Calculated properties

H-terminated Si(100)-(2×1), one H per surface dimer atom, butylphosphonic acid adsorbed, 1.18 nm² cell; r2SCAN+rVV10; adsorption-induced change in cell dipole moment, positive with the positive end outward 0.19 e Å; vibrational zero-point term in the adsorption energy 0.03 eV; molar entropy of adsorption (harmonic) at 250 °C and 1 bar -201 J/(mol K)
bare Co(0001) surface, TiCl4 adsorbed, 0.84 nm² cell; r2SCAN+rVV10; adsorption-induced change in cell dipole moment, positive with the positive end outward 0.09 e Å; work function change ΔΦ on adsorption -0.19 eV; vibrational zero-point term in the adsorption energy 0.00 eV; molar entropy of adsorption (harmonic) at 250 °C and 1 bar -172 J/(mol K)